Calculated properties

bilayer of α-In2Se3-type Ga2Te3 (fourfold side down) in AbBcA AcCbA stacking, stacking sequence read from the bottom up, capital letters denote anions by rev-vdW-DF2 (remark: not checked against measurements; rough, as the gap is nearly or fully closed; a layer's own planes slip at some shifts, so it may keep its form only by symmetry; sensitive to the choice of valence shells) => energy relative to AbBcA BaAcB stacking 107.73 meV per unit cell, interlayer spacing between the facing atomic planes 4.121 Å